DFT results

DFT (r2SCAN) run on ZnTiH6 [R-3m] finished: near-Fermi-level density of states (DOS, window half-width ≈ 0.2 eV) = 0.288 states/eV per atom